Calculated properties

When Pd(C10H12N2O8)²⁻ (aq) (square planar, singlet, ligand bound by 2 amine N and 2 carboxyl O; ligand, in any protonation state: ethylenediaminetetraacetate) is calculated with B3LYP-D4/C-PCM with 12 explicit outer waters, the mean Pd–N_amine distance is 2.034 Å, the dav(Pd–O_carboxyl) is 2.054 Å, the number of solute–outer water hydrogen bonds with the solute as donor is 0.00 and the number of hydrogen bonds donated to the solute by outer-shell water molecules is 10.